Computed values

With r2SCAN, we obtain for Cl trapped at a vacancy in Au in Fm-3m (Cl next to 12 Au) a shortest Cl-Au distance of 2.98 Å and a distance of Cl from the nearest ideal Au site (a vacated one) of 0.00 Å.